Computed values

| Compound | Space group | System | Functional | Remark | Result |
|---|---|---|---|---|---|
| La2Ag4PbGa | R-3m | +3.6% shear strain between [1-100] and [0001] | LDA | - | mean distance to the closest neighbouring atom 2.906 Å; shortest Pb–neighbor distance in the first coordination shell 3.113 Å; distance from lead to the furthest atom in its first coordination sphere 3.485 Å |
| Cr2Sb2Fe2O9 | P21/c | - | PBE+U | - | atomic volume 14 Å³ per atom |
| Ca2CdCuS4 | P4/mmm | - | PBE | - | E$_{form}$ -1.1 eV per atom |
| LaYGa2O6 | P4/mmm | at 4 GPa | r2SCAN | - | atomic volume 11 Å³ per atom |
| 2H-germanium | - | +3% uniaxial strain along [11-20] | PET-OMAD-S (machine-learned potential) | - | minimum optical phonon frequency ω$_{min}$ at the Γ point (imaginary modes negative) 58.15 cm-1 |
| ordered AlAs$_{0.5}$Sb$_{0.5}$ | R3m | +3% uniaxial strain along [11-20] | PBE | without LO-TO splitting | top zone-centre optical mode 343 cm-1 |
| ordered AgCl$_{0.5}$Br$_{0.5}$ | Imma | +2.4% biaxial strain in the (001) plane | GFN1-xTB (tight binding) | - | theoretical band gap 1.6 eV |
| HfCrCN | R3m | - | PBE | - | atomic volume 11 Å³ per atom |
| Sc$_{3}$Ti$_{2}$N$_{3}$O$_{4}$ | Immm | - | SevenNet-l3i5 (machine-learned potential) | without LO-TO splitting | top zone-centre optical mode 832 cm-1 |
| In2GaAlAs4 | P3m1 | - | GFN1-xTB (tight binding) | - | atomic volume 25 Å³ per atom |
| ordered Na$_{0.5}$Li$_{0.5}$Te | P3m1 | - | r2SCAN | - | theoretical E$_{g}$ (direct) 0.365 eV |
| TiSiC2 | P63mc | - | r2SCAN | - | theoretical band gap 1.3 eV |